Calculated properties

α-cristobalite SiO₂(101) surface with 2.4 OSi(CH3)3 and 2.4 OH groups per nm², intact adsorbed Sn(NMe2)4, adsorbed at an areal density of 0.61/nm²; r²SCAN on r²SCAN+rVV10 geometries (remark: one of several forms of this termination; at best metastable, as a reacted form is lower); adsorbate-induced vacuum level shift relative to the adsorbate-free surface: -0.20 eV
hydroxylated α-Al₂O₃(11̄02) substrate with 4.1 × 10¹⁴ terminal and 4.1 × 10¹⁴ bridging OH groups per cm², reacted SiH2Cl2 (split into ClH2Si (on O) and Cl (on Al)), adsorbed at an areal density of 0.82/nm²; r²SCAN on r²SCAN+rVV10 geometries (remark: other products may be lower); adsorbate-induced vacuum level shift relative to the adsorbate-free surface: -0.10 eV
HfO₂(001) (monoclinic, fluorinated, bridging F: 7.6 nm⁻²), intact adsorbed HfCp(NMe2)3, adsorbed at an areal density of 0.95/nm²; r²SCAN on r²SCAN+rVV10 geometries (remark: one of several forms of this termination; the surface is metastable, as it has a lower form); adsorbate-induced vacuum level shift relative to the adsorbate-free surface: -1.12 eV